First-principles data

The point defect O_i⁰ in tetragonal Rh5GaS8 (I-4m2) (28-atom supercell, referenced to the pure elements) was studied in MS-B86bl (remark: doubtful: it includes the strain energy of another functional's geometry), where its defect formation enthalpy ΔHf equals -0.90 eV.
Within HSE12s+SOC, the trigonal Na3Bi(0001) surface (P-3c1) (14.4 Å thick layer) (remark: doubtful: it includes the strain energy of another functional's geometry) is found to have a surface energy σ of 0.25 J/m^2.
Within MEAM (force field), the tetragonal Fe5Co3(1 0 0) surface (I4/mmm) (7.9 Å thick layer) is found to have a surface energy σ of 2.42 J/m^2.
Within HSE06, the point defect Bi_Ge in a sheet of Ge2AlTaO6 (1/6 substitution) (remark: doubtful) is found to have a CBM depth below vacuum of 2.62 eV.
Within r2SCAN, the point defect Pd_Co in orthorhombic CoAg4Al3 (Pmm2) (1/4 substitution) (remark: doubtful: it relaxed to a cell whose proportions differ from the given one's by over 8%) is found to have a N(E) within ~0.4 eV of EF of 0.387 states/eV per atom.
The (100) surface of La3Al2Sn2 (Immm) (11.0 Å film) was studied in r2SCAN, where its vacuum work function equals 3.51 eV.
Within HSE06, the monoclinic CuNi3Sn2Sb(0 1 0) surface (Cm) (9.9 Å thick layer) is found to have a N(E) within ~0.2 eV of EF of 0.407 states/eV per atom.
Y substituting for Mg in MgCN2 (R-3m) (1 in 16) was studied in HSE06+SOC, where its largest orbital moment magnitude on any atom equals 0.000 μB.
tetragonal V2Se (P4/nmm) was studied in HSE06+D3(BJ), where its N(E) within ~0.4 eV of EF equals 0.561 states/eV per atom.
the monoclinic PtNi6Zn2(1 0 0) surface (C2/m) (3.8 Å thick layer) was studied in r2SCAN, where its mean distance to the closest neighbouring atom equals 2.398 Å, its vertical distance between the film's topmost and bottommost nuclei equals 2.575 Å and its shortest interatomic distance equals 2.248 Å.
Within PET-OMat-S (machine-learned potential), the point defect Nb_Mo (site 4 of 4) in tetragonal Mo4Ge3Si5 (P4mm) (1/16 substitution) is found to have a ΔE_sub of -0.15 eV.
hexagonal La3NiSn (P63/mmc) was studied in PBEsol+DMFT, where its maximum dynamically screened moment of a d shell in the paramagnetic state equals 0.077 μB, its max. d-shell μ_inst equals 1.031 μB and its mass enhancement m*/m equals 1.065.
Within r2SCAN, the point defect Pd_W (site 1 of 2) in γ-WO3 (1/8 substitution) is found to have a calculated ε(lowest unoccupied) − ε(highest occupied) of 0.000 eV.
Within HISS, Cu3NiAl6 (Amm2) (remark: doubtful: the cell and its end members may not have kept one structure) is found to have a mixing energy relative to Ni2Al3 and Cu2Al3 in the I4/mmm structure of 26.38 meV atom⁻¹.
Within PBEsol, monoclinic Zr3SiGe2 (C2/c) is found to have an enthalpy of formation of -0.93 eV/atom.
the tetragonal BaCaPt(1 0 0) surface (P4/nmm) (11.8 Å thick layer) was studied in HSE03 (remark: doubtful: it includes the strain energy of another functional's geometry), where its surface energy σ equals 0.40 J/m^2.
Al substituting for B in SrB2PtO6 (R-3) (1 in 8) was studied in r2SCAN, where its lattice parameter a equals 4.878 Å, its lattice parameter c equals 16.97 Å, its mean dopant–neighbour distance over the 3 closest atoms equals 1.770 Å and its change in average atomic volume equals 1.106 %.
Within HSE06, the point defect Sn_Sb (site 4 of 6) in a sheet of Sb2SSeTe (1/18 substitution) (remark: doubtful: the cells may differ in a second way, such as a distortion that only some of them made, so their differences needn't come from the stated change) is found to have a ΔE_sub of -0.37 eV.
The point defect Se_Te⁰ (site 2 of 3) in monoclinic HgZn5Se3Te3 (Cm) (36-atom supercell, referenced to the pure elements) was studied in PBEsol, where its defect formation enthalpy ΔHf equals -0.46 eV.
Within PET-OMat-S (machine-learned potential), cubic Rh4NiPt3Ge4 (P-43m) is found to have an enthalpy of formation of -0.42 eV/atom.
The point defect B_i⁰ in rhombohedral Co8Ge3Si5 (R3) (supercell of 64 atoms) was studied in r2SCAN, where its maximum host-atom displacement equals 0.313 Å.
Within r2SCAN, rhombohedral LiAuBr2 (R-3m) is found to have a hole effective mass (harmonic mean over directions) of 1.313 m_0.
tetragonal BaAuAl6 (P4/mmm) was studied in HSE06, where its N(E) within ~0.4 eV of EF equals 0.222 states/eV per atom.
Within r2SCAN, cubic Nb6SnPb (Pm-3) is found to have an atomic volume of 18.9 Å^3/atom.